Computed values

* reaction Ti(N(CH3)2)Cl2* → TiCl2* + N(CH3)2* on Si-terminated C49-TiSi2(021) (axes a < c < b): harmonic transition-state theory on r2SCAN+rVV10//rev-vdW-DF2 (remark: the same calculation in rev-vdW-DF2 missed its lab check on barriers) log10 k_fwd (s⁻¹) at 200 °C 10.1, log10 k_fwd (s⁻¹) at 300 °C 10.5, log10 k_fwd (s⁻¹) at 400 °C 10.8, log10 of the reverse rate coefficient in s⁻¹ per surface site at 300 °C, for unit coverages of the reacting species 7.2
* bare (001) surface of monoclinic HfO2, surface Hf atom (bonded to 5 O, and to O of the adsorbate; 0.9 Å below the adsorbate-free surface's top heavy atom) beside intact adsorbed hexafluoroacetylacetone (enol), coverage = 0.95/nm2: HSE06 ΔSCF on r2SCAN+rVV10 geometries (remark: its lab check passed, but had no case like this; the surface is metastable, as it has a lower form; its calibration, in a metal, may not carry over; at best metastable, as a reacted form is lower; a bond of the surface opens; less sure for a transition metal in a compound) Hf 4f7/2 binding energy (referenced to the vacuum level of the adsorbate-free surface, calibrated to one measured line) 22.25 eV
* HfZrO4 in P-1, Co on Hf's site, an ordered alloy: r2SCAN with HSE06 band edges (remark: less sure for a partly filled d or f shell; a charge may not be stable; the carriers may be the host's own; the host's gap may be too narrow; this method missed its lab check) (2−/3−) charge transition level above the VBM 5.22 eV, (2−/3−) charge transition level below the CBM 0.15 eV
* aluminium nitride, substitutional Ni impurity at the Al site, charge -2, spin 1/2, about Cs symmetry, nucleus: Al with 4 N at 1.83 to 1.91 Å, 3.1 Å from the atom with the most spin, mean of 2 alike: r2SCAN on HSE06 geometries aluminum-27 nuclear quadrupole coupling eQV_zz/h -5.17 MHz, site spin magnetisation (Voronoi-cell integration) 0.003 electrons
* monoclinic zirconium oxide in P21/c, #14, complex formed by a substitutional Sr impurity at the Zr site and a substitutional C impurity at the O site, charge +1, spin 1/2, on the O site with 3 Zr at a mean 2.09 Å, about C1 symmetry, nucleus: Zr with 6 O at 2.00 to 2.30 Å and 1 C at 2.43 Å, 2.43 Å from the atom with the most spin: DD-PBE0 on HSE06 geometries (remark: this charge is never the stable one) C_Q(⁹¹Zr) -51.0 MHz, site spin magnetisation (Voronoi-cell integration) 0.067 electrons
* gaseous IrH(CH3O)(acac)(cod), acac: acetylacetonate, cod: 1,5-cyclooctadiene: ωB97X-D3(BJ) (remark: a species has a lower, rearranged form) magnitude of the dipole moment 2.96 D
* CH3CH(CH3)NCCH3* → CH3CH(CH3)NCCH2* + H* on Al/Cu-terminated η2-CuAl(001) (axes b < c < a): rev-vdW-DF2 (remark: not checked against measurements) reaction energy with each species adsorbed separately 0.15 eV
* α-cristobalite SiO2(101) at a surface fluorine coverage of 4.9 nm⁻², Si atom (bonded to 2 N and 2 C) of intact adsorbed SiMe2(NMe2)2, coverage = 0.61/nm2: r2SCAN ΔSCF on r2SCAN+rVV10 geometries (remark: its lab check passed, but had no case like this) Si 2p3/2 binding energy (referenced to the vacuum level of the adsorbate-free surface, calibrated to one measured line) 107.33 eV, Si 2p3/2 core-level shift with respect to the substrate line -2.45 eV, initial-state part of BE(Si 2p3/2) − BE(substrate Si 2p3/2) -1.88 eV, screening component of the substrate-referenced silicon 2p3/2 binding-energy shift -0.57 eV
* aqueous reaction [Sc(C3H2O4)(H2O)4]+ + H2O ⇄ [Sc(C3H2O4)(OH)(H2O)4] + H+, ligand, in any protonation state: malonate: LC-ωPBE-D3(BJ)/SMD//B3LYP-D4 with no outer waters and a literature proton hydration energy (remark: the same calculation in ωB97M-V/SMD missed its lab check; the method's mean absolute error on like measurements is 4.1 log units) pK_a at 25 °C 8.4
* intermediate of the gas-phase ligand exchange Mo(CH2CHCH2)Cp(CO)2 + TiCl4 → MoCpCl(CO)2 + Ti(CH2CHCH2)Cl3, singlet state, after bond formation but before bond cleavage: ωB97X-D3(BJ) entropy difference ΔS vs. free reactants (298 K, 1 bar) -178.6 J/(mol K), molybdenum–titanium interatomic distance for the additional bond joining the reactants 3.31 angstrom, Mo–Ti Mayer BO (additional inter-reactant bond) 0.17, Hirshfeld charge of the first reactant fragment 0.34 e
* atomic I adsorbed on Ni/Si-terminated NiSi(111) precovered with 1.9 acac per nm², 1.54 nm² cell, acac: acetylacetonate: RPBE//rev-vdW-DF2 (remark: the same calculation in rev-vdW-DF2 missed its lab check on clean surfaces) binding energy to the surface (negative if bound) -2.18 eV
* magnesium zinc selenide MgZn7Se8 in F-43m, #216, substitutional Ti impurity at the Zn site, alloy with ordered site occupancy, 4b crystallographic site with 4 adjacent selenium atoms, 2.47 Å away on average: hybrid DFT (HSE06) (remark: this method missed its lab check on levels) zero-phonon line (ZPL) for hole capture at q = 0 1.42 eV, d_FC (hole capture, initial charge state 0) 0.31 eV, avg. phonon energy (h⁺ capture at q = 0) 25 meV, lower bound on the Huang–Rhys factor S for hole capture in charge state 0 12.5, crossing-point barrier for nonradiative multiphonon hole capture by the center in charge state 0 0.98 eV, free-to-bound emission peak (radiative hole capture, initial q = 0) 1.11 eV
* individual Pt adatom on Ag(111) at +1.5% (tensile) in-plane biaxial strain: DFT (PBEsol) (remark: not checked against measurements) lowest hopping diffusion barrier 0.068 eV
* Mg on Hf's site near the interface of amorphous HfO2 on amorphous SiO2, 0.2 Å into the amorphous SiO2 from interface 2, at a site bonded to 7 O: hybrid DFT (HSE06) (remark: one site in one model; a metastable level; includes a wider rearrangement of the stack; involves a charge at which the stack's own anions bond to each other; not converged with the cell's size; this method missed its lab check; includes rebonding) mass-weighted atomic displacement on charge capture or emission, ΔQ (0/-1) 21.0 amu^½ Å
* the fifth transition state in the aqueous cleavage of the Si-N bond of Si(NH2)F2-N(SiH3)2 (a cluster model of silicon nitride) by H2PO4⁻, 3 further explicit waters, etchant at 1 mol/L, associative path; at this point: H transfer: ωB97M-V/SMD//B3LYP-D4 Si-N Wiberg bond order (bond to the leaving group) 0.50, partial charge on the central Si from IAO population analysis 1.84 e, IAO-derived partial atomic charge on the N being displaced -1.23 e
* additional lanthanum atom in the amorphous Y2Si2O7 matrix, charge state +1, E_F at midgap, averaged over the lowest-energy site of each cell: r2SCAN+rVV10 on r2SCAN geometries (remark: not checked against measurements; a learned potential made the glass) E_sol vs. bulk La -2.87 eV, insertion energy relative to an isolated La atom -7.08 eV
* gaseous SiF(NMe2), name: (dimethylamido)fluorosilicon: G0W0@ωB97X-D3(BJ)//ωB97X-D3(BJ) binding energy of occupied level 1, counted from the highest, with levels of like energy grouped 9.5 eV, binding energy of occupied level 2, counted from the highest, with levels of like energy grouped 9.7 eV, binding energy of occupied level 3, counted from the highest, with levels of like energy grouped 13.6 eV, binding energy of occupied level 4, counted from the highest, with levels of like energy grouped 14.4 eV, binding energy of occupied level 5, counted from the highest, with levels of like energy grouped 14.8 eV, binding energy of occupied level 6, counted from the highest, with levels of like energy grouped 15.2 eV
* oxidation of the Si–Si bond in the silicon cluster model Si(SiH3)3-SiH3 by ClO⁻ in aqueous solution, microsolvated by 3 additional H2O, c(etchant) = 1 mol/L, oxidation in multiple steps: PBE0-D3(BJ)/SMD//B3LYP-D4 (remark: this method missed its lab check; only the oxidant's O transfer was searched, and its Cl transfer may be much faster) Gibbs energy of activation at 25 °C taken as the largest increase from the reactants or any preceding minimum 49.7 kJ/mol, base-10 logarithm of the per-bond Eyring rate in s⁻¹ at 25 °C and an etchant concentration of 1 mol L⁻¹ 4.1
* zinc-blende GaP in F-43m, Mg on Ga's site next to a vacancy of P, in its lowest form at each charge: hybrid DFT (HSE06) (remark: not checked against measurements) relaxation volume of the defect with charge -2, electron chemical potential at the VBM -14.7 Å³, relaxation volume (charge state -2, electron reservoir at the CBM) -8.3 Å³, lower bound over defect orientations of the formation energy change per unit tensile biaxial strain in the (001) plane, charge -2, Fermi level at VBM 19 meV/%, maximum dE_f/dε over defect orientations for biaxial tensile strain in the (001) plane, q = -2, E_F at the VBM 238 meV/%, lowest slope of formation energy vs. tensile strain among defect orientations, uniaxial stress along [110], charge -2, Fermi level at the valence band maximum -24 meV/%, formation energy change per unit tensile strain under [110] uniaxial stress, highest value over orientations, q = -2, E_F at the valence band maximum 143 meV/%
* carbon in Fd-3m, #227, complex formed by interstitial C and substitutional Al, charge 0, spin 1/2, about C1 symmetry, nucleus: C with 4 C at 1.52 to 1.56 Å, 2.26 Å from the atom with the most spin: hybrid DFT (HSE06) carbon-13 contact hyperfine coupling 40.2 MHz, ¹³C anisotropic hyperfine parameter b (A∥ = a + 2b) 3.94 MHz, site spin magnetisation (Voronoi-cell integration) 0.034 electrons, PAW-sphere s spin population of the atom 0.006 electrons, p contribution to the site's PAW-sphere spin magnetisation 0.018 electrons
* amorphous oxide with a metal composition of In:Ga:Zn = 2:3:1, O atom (bonded to 1 In and 2 Ga; 2.92 Å from the defect) at an O vacancy holding two H (charge +2; as one H on metal and a hydroxyl; the missing O was bonded to 1 In and 2 Ga; nearest metals Ga at 1.8 Å, In at 2.2 Å, Ga at 2.5 Å, Ga at 3.4 Å and Ga at 3.8 Å): DFT (r2SCAN) (remark: such values missed their lab check; a learned potential made the glass) ¹⁷O quadrupole coupling constant (C_Q) 5.91 MHz, asymmetry parameter η of the electric field gradient tensor 0.34
* decomposition of SiH3CH3* to SiH2CH3* + H* over silicon-terminated NbSi2(10-12) with preadsorbed fluorine (16.3 atoms/nm²), surface cell area 1.53 nm²: r2SCAN+rVV10//rev-vdW-DF2 (remark: the same calculation in rev-vdW-DF2 missed its lab check on clean surfaces' barriers; the layer has a lower arrangement that the search missed; the surface itself rearranges; the layer rearranges into a higher form than its reference, and a lower one may exist; may include a further rebuilding of the surface) E_a,app (from the gas-phase reactant) 1.24 eV
* silicon at the Σ7 (111) twist grain boundary in fcc Cu, on Cu sites, solute coverage 0.86 atoms/nm²: PBEsol + Landauer transport (remark: the same calculation in r2SCAN missed its lab check on pure metals' clean boundaries; the solute changed the boundary's structure; may not be converged) solute contribution to the specific grain boundary resistance 0 fΩ m², Sharvin-corrected specific resistance 0.106 fΩ m², mean reflection coefficient for electrons 10.6 %, conductance per area from the Landauer formula 0.9970 ×10¹⁵ S/m²
* fluorinated rutile GeO2(110) with 5.6 terminal and 5.6 bridging F per nm², etch step *GeF2 + *O + HF(g) + H2O(g) → *GeF2-F + *O-H + H2O(g) (HF splitting its H-F bond over GeF2 and O, with H2O as the proton's relay), site Ge initially bonded to O at 1.84, 1.84, 1.86, 1.86 Å and F at 1.92, 1.92 Å, 1.07 nm² cell: r2SCAN+rVV10 (remark: other bonds change too; sensitive to the slab's thickness; the saddle covers only part of the step; so low a frequency is only rough) lower-bound value of the transition structure's imaginary frequency 160 1/cm
* elementary step CH3CH(CH3)OH* → CH3CH(CH2)OH* + H* on Cl-covered Rh(111) with 6.0 preadsorbed Cl atoms per nm², surface cell area 1.01 nm²: r2SCAN+rVV10//rev-vdW-DF2 (remark: the same calculation in rev-vdW-DF2 missed its lab check on clean surfaces' barriers; any barrier to entering the layer is left out; the slab's lower magnetic state isn't used) E_a,app (from the gas-phase reactant) -0.25 eV
* one F atom on a suspended h-BN monolayer with a six-atom vacancy formed by removing one ring: HSE06-D3(BJ) on r2SCAN+rVV10 geometries (remark: barely checked against measurements) binding energy at the most stable site (relative to the free atom, positive if bound) 5.17 eV, formation energy at the deepest site with ½ F2 as reference -4.41 eV, lowest-energy-site energy relative to adsorption on the pristine layer -4.08 eV
* SiH2I on Mo3Si(110) with Si termination and an Cl precoverage of 8.9 per nm², surface cell area 1.35 nm²: rev-vdW-DF2 (remark: the layer rearranges into a higher form than its reference, and a lower one may exist) shortest Si-Si bond length at the adsorbate/surface interface 2.30 angstrom, nearest-neighbour Si_ads–Mo_surf distance 2.85 angstrom, nearest-neighbour H_ads–Mo_surf distance 1.91 angstrom, longest intra-adsorbate Si-H bond length 1.61 angstrom, Si–I bond length in the adsorbate 2.44 angstrom
* amorphous Ga-Zn oxide (Ga:Zn = 1:5), O atom (bonded to 1 Ga and 3 Zn; 2.82 Å from the defect) at an O vacancy (charge 0; the missing O was bonded to 2 Ga and 1 Zn; nearest metals Ga at 1.5 Å, Ga at 1.5 Å, Zn at 2.1 Å, Zn at 3.0 Å and Zn at 3.4 Å): HSE06 on r2SCAN geometries (remark: such values missed their lab check; a learned potential made the glass) ¹⁷O quadrupole coupling constant (C_Q) -3.30 MHz
* orthorhombic antipolar Hf0.5Zr0.5O2 (space group No. 61, Pbca) containing strontium on 6.25% of its cation sites and charge-balancing oxygen vacancies on 3.12% of its O sites, ε_xx = ε_yy = 0% referred to the polar phase's (111) plane, this phase's own lowest-energy orientation, one SQS realization, Hf15Zr15Sr2O62: DFT-LDA (remark: not checked against measurements) total energy relative to the ferroelectric orthorhombic (Pca2_1) film -20.1 meV per formula unit
* subsurface interstitial B under the N-terminated ε-TaN(10-11) surface, 1.2 B atoms/nm², most stable site up to 2.15 Å deep: BEEF-vdW on rescaled rev-vdW-DF2 geometries (remark: the same calculation in rev-vdW-DF2 missed its lab check on pure metals; metastable, as a structure with a displaced host atom lies over 1 eV lower) E_abs = E(host + B) − E(host) − [E(BH3, gas) − 3/2 E(H2, gas)] 1.52 eV, ΔE relative to on-surface B 1.69 eV
* zircon (ZrSiO4), Si vacancy, spin state with total moment 2 μB for defect charge 0 and 1 μB for defect charge -1: HISS (remark: the same atoms are lower as another defect; such values missed their lab check) emission linewidth at 0 K for electron capture by the 0 charge state 0.68 eV, photoluminescence linewidth at 0 K for recombination of a valence-band hole with the defect in charge state -1 0.62 eV
* additional cobalt atom in the amorphous Hf2Si2O5N2 matrix, defect charge 0, energetically preferred site of each cell, arithmetic mean over cells: DFT (r2SCAN) (remark: a learned potential made the glass) Bader partial charge of cobalt 0.25 e, total spin moment M_tot 1 Bohr magnetons